Computed values

Q: What does rVV10 give for platinum(II) sulfide (space group P42/mmc, #131)?
A: The calculated minimum direct band gap is 0.231 eV.
In the lab, it shows a band gap of 0.64 eV (tetragonal, B17, polycrystal, thermal gap, p-type).

Task: estimate the PBEsol result for the potassium lithium zinc telluride KLiZnTe2 (space group P3m1, #156) (remark: without LO-TO splitting).
Answer: highest optical phonon frequency at Γ 339 1/cm

Q: What does vdW-DF3-opt1 give for LaCd5 (space group P6/mmm)?
A: The formation enthalpy is -0.2 eV/atom.

Q: What does r2SCAN+SOC give for Y2ScAg3 (space group P4/mmm)?
A: The electronic density of states near the Fermi level (within about 0.2 eV) is 0.619 states/eV per atom.